Calculated properties

* gaseous In(allyl)Me, name: (allyl)(methyl)indium: binary-encounter-Bethe (BEB) theory on Hartree-Fock orbitals with an ωB97M-V threshold (remark: not checked against measurements) peak total electron-impact ionization cross section 15.1 Å², electron energy at the peak of the ionization cross section 70 eV
* gaseous B(OEt)3, name: triethoxyborane (TEB): binary-encounter-Bethe (BEB) theory on Hartree-Fock orbitals with an ωB97M-V threshold (remark: not checked against measurements) peak total electron-impact ionization cross section 21.7 Å², electron energy at the peak of the ionization cross section 84 eV
* gaseous HfF4(PMe3), name: tetrafluoro(trimethylphosphine)hafnium: binary-encounter-Bethe (BEB) theory on Hartree-Fock orbitals with an ωB97M-V threshold (remark: not checked against measurements; Hartree-Fock's electronic state may differ from DFT's) peak total electron-impact ionization cross section 17.5 Å², electron energy at the peak of the ionization cross section 93 eV
* gaseous Zr(CF3)(OMe)3, name: trimethoxo(trifluoromethyl)zirconium: binary-encounter-Bethe (BEB) theory on Hartree-Fock orbitals with an ωB97M-V threshold (remark: not checked against measurements; Hartree-Fock's electronic state may differ from DFT's) peak total electron-impact ionization cross section 20.1 Å², electron energy at the peak of the ionization cross section 96 eV
* gaseous AlH3(NCMe), name: (acetonitrile)trihydridoaluminium: binary-encounter-Bethe (BEB) theory on Hartree-Fock orbitals with an ωB97M-V threshold (remark: not checked against measurements) peak total electron-impact ionization cross section 10.5 Å², electron energy at the peak of the ionization cross section 65 eV
* gaseous BOCl2, name: dichlorooxoboron: binary-encounter-Bethe (BEB) theory on Hartree-Fock orbitals with an ωB97M-V threshold (remark: not checked against measurements; its ionization threshold is unsure) peak total electron-impact ionization cross section 8.31 Å², electron energy at the peak of the ionization cross section 80 eV
* gaseous AlH2F, name: fluorodihydridoaluminium: binary-encounter-Bethe (BEB) theory on Hartree-Fock orbitals with an ωB97M-V threshold (remark: not checked against measurements) peak total electron-impact ionization cross section 4.41 Å², electron energy at the peak of the ionization cross section 75 eV
* gaseous NiCl(NH2), name: amidochloronickel: binary-encounter-Bethe (BEB) theory on Hartree-Fock orbitals with an ωB97M-V threshold (remark: not checked against measurements; its ionization threshold is unsure; Hartree-Fock's electronic state may differ from DFT's) peak total electron-impact ionization cross section 8.56 Å², electron energy at the peak of the ionization cross section 78 eV
* gaseous MoMeF2, name: difluoro(methyl)molybdenum: binary-encounter-Bethe (BEB) theory on Hartree-Fock orbitals with an ωB97M-V threshold (remark: not checked against measurements; Hartree-Fock's electronic state may differ from DFT's) peak total electron-impact ionization cross section 9.01 Å², electron energy at the peak of the ionization cross section 92 eV
* gaseous AlBr3(NHMe2), name: tribromo(dimethylamine)aluminium: binary-encounter-Bethe (BEB) theory on Hartree-Fock orbitals with an ωB97M-V threshold (remark: not checked against measurements) peak total electron-impact ionization cross section 21.7 Å², electron energy at the peak of the ionization cross section 66 eV
* gaseous PO(OH)2, name: dihydroxooxophosphorus: binary-encounter-Bethe (BEB) theory on Hartree-Fock orbitals with an ωB97M-V threshold (remark: not checked against measurements) peak total electron-impact ionization cross section 7.16 Å², electron energy at the peak of the ionization cross section 94 eV
* gaseous NbMe2, name: dimethylniobium: binary-encounter-Bethe (BEB) theory on Hartree-Fock orbitals with an ωB97M-V threshold (remark: not checked against measurements; Hartree-Fock's electronic state may differ from DFT's) peak total electron-impact ionization cross section 12.3 Å², electron energy at the peak of the ionization cross section 66 eV
* gaseous Ni(EtCp)F, name: (ethylcyclopentadienyl)fluoronickel: binary-encounter-Bethe (BEB) theory on Hartree-Fock orbitals with an ωB97M-V threshold (remark: not checked against measurements; its ionization threshold is unsure; Hartree-Fock's electronic state may differ from DFT's) peak total electron-impact ionization cross section 17.9 Å², electron energy at the peak of the ionization cross section 86 eV
* gaseous TiF4(SMe2), name: (dimethyl sulfide)tetrafluorotitanium: binary-encounter-Bethe (BEB) theory on Hartree-Fock orbitals with an ωB97M-V threshold (remark: not checked against measurements; Hartree-Fock's electronic state may differ from DFT's) peak total electron-impact ionization cross section 14.5 Å², electron energy at the peak of the ionization cross section 96 eV
* gaseous Rh(hfac)(CO)2, name: dicarbonyl(hexafluoroacetylacetonato)rhodium: binary-encounter-Bethe (BEB) theory on Hartree-Fock orbitals with an ωB97M-V threshold (remark: not checked against measurements; Hartree-Fock's electronic state may differ from DFT's) peak total electron-impact ionization cross section 24.3 Å², electron energy at the peak of the ionization cross section 107 eV
* gaseous Ru(CO)3(tBu-dad), name: tricarbonyl(1,4-di-tert-butyl-1,4-diazabutadiene)ruthenium: binary-encounter-Bethe (BEB) theory on Hartree-Fock orbitals with an ωB97M-V threshold (remark: not checked against measurements; Hartree-Fock's electronic state may differ from DFT's) peak total electron-impact ionization cross section 40.3 Å², electron energy at the peak of the ionization cross section 82 eV
* gaseous SiF2(NCO), name: difluoro(isocyanato)silicon: binary-encounter-Bethe (BEB) theory on Hartree-Fock orbitals with an ωB97M-V threshold (remark: not checked against measurements) peak total electron-impact ionization cross section 7.90 Å², electron energy at the peak of the ionization cross section 102 eV
* gaseous CH3, name: methyl radical: binary-encounter-Bethe (BEB) theory on Hartree-Fock orbitals with an ωB97M-V threshold peak total electron-impact ionization cross section 3.14 Å²
* gaseous HCS, name: thioformyl radical: binary-encounter-Bethe (BEB) theory on Hartree-Fock orbitals with an ωB97M-V threshold peak total electron-impact ionization cross section 5.76 Å²
* gaseous BH2Br, name: bromoborane: binary-encounter-Bethe (BEB) theory on Hartree-Fock orbitals with an ωB97M-V threshold (remark: not checked against measurements) peak total electron-impact ionization cross section 6.57 Å², electron energy at the peak of the ionization cross section 64 eV
* gaseous CFClI2, name: chlorofluorodiiodomethane: binary-encounter-Bethe (BEB) theory on Hartree-Fock orbitals with an ωB97M-V threshold (remark: not checked against measurements) peak total electron-impact ionization cross section 15.0 Å², electron energy at the peak of the ionization cross section 66 eV
* gaseous Al(OSiH3), name: (siloxo)aluminium: binary-encounter-Bethe (BEB) theory on Hartree-Fock orbitals with an ωB97M-V threshold (remark: not checked against measurements) peak total electron-impact ionization cross section 8.48 Å², electron energy at the peak of the ionization cross section 64 eV
* gaseous TeHI, name: hydridoiodotellurium: binary-encounter-Bethe (BEB) theory on Hartree-Fock orbitals with an ωB97M-V threshold (remark: not checked against measurements) peak total electron-impact ionization cross section 11.1 Å², electron energy at the peak of the ionization cross section 52 eV
* gaseous Ti(C5Me5)(OMe), name: methoxo(pentamethylcyclopentadienyl)titanium: binary-encounter-Bethe (BEB) theory on Hartree-Fock orbitals with an ωB97M-V threshold (remark: not checked against measurements; Hartree-Fock's electronic state may differ from DFT's) peak total electron-impact ionization cross section 32.0 Å², electron energy at the peak of the ionization cross section 76 eV
* gaseous Si(CF3)3, name: tris(trifluoromethyl)silicon: binary-encounter-Bethe (BEB) theory on Hartree-Fock orbitals with an ωB97M-V threshold (remark: not checked against measurements) peak total electron-impact ionization cross section 14.2 Å², electron energy at the peak of the ionization cross section 120 eV
* gaseous Cu(CO)2, name: dicarbonylcopper: binary-encounter-Bethe (BEB) theory on Hartree-Fock orbitals with an ωB97M-V threshold (remark: not checked against measurements; Hartree-Fock's electronic state may differ from DFT's) peak total electron-impact ionization cross section 8.20 Å², electron energy at the peak of the ionization cross section 100 eV
* gaseous YCl3(OH2), name: aquatrichloroyttrium: binary-encounter-Bethe (BEB) theory on Hartree-Fock orbitals with an ωB97M-V threshold (remark: not checked against measurements; Hartree-Fock's electronic state may differ from DFT's) peak total electron-impact ionization cross section 15.4 Å², electron energy at the peak of the ionization cross section 72 eV
* gaseous Pt(O2CH), name: (formato)platinum: binary-encounter-Bethe (BEB) theory on Hartree-Fock orbitals with an ωB97M-V threshold (remark: not checked against measurements; its ionization threshold is unsure; Hartree-Fock's electronic state may differ from DFT's) peak total electron-impact ionization cross section 10.8 Å², electron energy at the peak of the ionization cross section 86 eV
* gaseous MoO(acac)2, name: bis(acetylacetonato)oxomolybdenum: binary-encounter-Bethe (BEB) theory on Hartree-Fock orbitals with an ωB97M-V threshold (remark: not checked against measurements; its ionization threshold is unsure; Hartree-Fock's electronic state may differ from DFT's) peak total electron-impact ionization cross section 33.5 Å², electron energy at the peak of the ionization cross section 84 eV
* gaseous ZnMe(NEt2), name: (diethylamido)(methyl)zinc: binary-encounter-Bethe (BEB) theory on Hartree-Fock orbitals with an ωB97M-V threshold (remark: not checked against measurements) peak total electron-impact ionization cross section 18.9 Å², electron energy at the peak of the ionization cross section 77 eV
* gaseous TiCl2(OtBu), name: (tert-butoxo)dichlorotitanium: binary-encounter-Bethe (BEB) theory on Hartree-Fock orbitals with an ωB97M-V threshold (remark: not checked against measurements; Hartree-Fock's electronic state may differ from DFT's) peak total electron-impact ionization cross section 21.0 Å², electron energy at the peak of the ionization cross section 76 eV
* gaseous ZnHI, name: hydridoiodozinc: binary-encounter-Bethe (BEB) theory on Hartree-Fock orbitals with an ωB97M-V threshold (remark: not checked against measurements) peak total electron-impact ionization cross section 8.71 Å², electron energy at the peak of the ionization cross section 57 eV